cubic MgMn3O4 (P-43m); r2SCAN+U; density ρ: 4.08 g cm⁻³
trigonal ZnMnO2 (P3m1); HSE06; enthalpy of formation: -1.72 eV atom⁻¹
antiperovskite MgCo3C; r2SCAN; energy of the lowest non-ferromagnetic order relative to the ferromagnetic state: -34 meV per magnetic atom
orthorhombic InRhVO6 (Pmmn); r2SCAN; maximum magnetic moment on an individual atom: 0.43 Bohr magnetons; energy of the lowest non-ferromagnetic order relative to the ferromagnetic state: -18 meV per magnetic atom